DFT results

## Sc2RuCo [Fm-3m], (110) surface, 4.4 Å film
PBEsol results
computed band gap: 0.00 eV

## Cr1 Ge2 Li1 O6(001) surface [C2/c], film 10.2 angstroms in thickness
r2SCAN results
magnetization M: 0.30 μB/atom

## Bi2 Pd2 Sr1 [P-1], Ge_Bi center (5-fold site), 1/12 substitution
HSE06 results
N(E) within ~0.4 eV of EF: 0.377 states/eV per atom

## B4 Sc1(100) surface [P4/mbm], film 10.4 angstroms in thickness
PBEsol results
N(E) within ~0.2 eV of EF: 0.214 states/eV per atom

## Hf4Ti3N7 [R3m], C substituting for N (site 5 of 7), 14.3% C
TASK results
N(E) within ~0.4 eV of EF: 0.307 states/eV per atom

## Bi1 Cs1 Na2 [Fm-3m]
PBEsol results
ΔEf: -0.37 eV per atom

## Ga1 Si1 Zr4 [I422], V_Si^0 center, 24-site supercell
HISS results
N(E) within ~0.4 eV of EF: 0.564 states/eV per atom

## HfMoN [P4/nmm], (110) surface, 9.0 Å film
LDA results
remark: doubtful: it includes the strain energy of another functional's geometry
specific surface energy: 2.42 J/m²